First-principles data

the elementary step CH3CC* + * → CH2CC* + H* on Ru(10-15) was studied in rev-vdW-DF2 (remark: not checked against measurements), where its reaction energy for separately adsorbed reactants and products equals -0.23 eV.